tetragonal Sr16MnCr7Sb8O48 in I4/m
functional: HSE06
volume: 12.2 Å³/atom